r²SCAN+rVV10 run on hydroxylated monoclinic ZrO₂(1̄11) surface (4.5 bridging OH/nm²), F atom (bonded to Xe) of intact adsorbed XeF2, areal coverage of 0.75 per square nanometer (remark: at best metastable, as a reacted form is lower) finished: interatomic distance between bonded F and Xe atoms = 1.97 Å, height z (z = 0 at the top heavy atom of the adsorbate-free surface) = 2.6 Å